Calculated properties

Calculations on the IrCl3* → IrCl2* + Cl* step on IrSi(011) with Si termination, axes b < a < c, and 19.1 Ir per nm² preadsorbed (slab area 1.57 × 10⁻¹⁴ cm² per cell) with rev-vdW-DF2 (remark: the surface itself rearranges) yield a breaking Ir-Cl bond distance at the TS of 2.91 angstrom, an abs(ν_imag) at the TS, rigid slab of 48 cm⁻¹, a net atomic Bader charges summed over the adsorbate in the transition state of -0.75 e and a zero-point energy correction to the forward activation energy of -0.01 eV.